Computed values

compound; case; functional; remark; result
bare W(110); "reaction Hf(MeCp)2Me(OMe) → Hf(MeCp)2(OMe)* + Me* (Hf(MeCp)2Me(OMe) = methoxo(methyl)bis(methylcyclopentadienyl)hafnium) at a full inhibitor layer of bis(dimethylamino)dimethylsilane (bound by SiMe2(NMe2)2 → SiC4H12N* + C2H6N*; 1.3 per nm²), 1.48 nm² cell"; r2SCAN+rVV10; "an unconfirmed saddle; the inhibitors move aside, over an unknown barrier"; "reacting Hf-C distance at the transition state 2.82 Å; reacting C-W distance at the transition state 2.57 Å"
bare Cu(111); "reaction Hf(MeCp)2Me(OMe) → Hf(MeCp)2(OMe)* + Me* (Hf(MeCp)2Me(OMe) = methoxo(methyl)bis(methylcyclopentadienyl)hafnium) at a full inhibitor layer of acetic acid (bound by AcOH → C2H3O2* + ½ H2; 6.7 per nm²), 1.48 nm² cell"; r2SCAN+rVV10; "an unconfirmed saddle; its electronic state is in doubt; the inhibitors move aside, over an unknown barrier"; "reacting Hf-C distance at the transition state 3.83 Å; reacting C-Cu distance at the transition state 2.01 Å"